Computed values

Within rev-vdW-DF2, the band of the Si-O stretch of O bonded to Hf and Si (mixed with the motion of the slab's own bonds; the lower in wavenumber of 2 such; one mode per cell) at the reacting site before the step O-H* + (O)2Hf(C5H5)(NMe2)* → (O)3Hf(C5H5)* + HNMe2 (earlier: HfCp(NMe2)3 binds at O-H and loses NMe2 as HNMe2, then the grafted group loses NMe2 as HNMe2 to another O-H) on amorphous SiO2 with 4.1 OH per nm² (1.5 nm² cell) (remark: not checked against measurements; one small patch, and a learned potential made the glass) is found to have an IR intensity per cell from the dynamic dipole normal to the surface of 2.6 km/mol.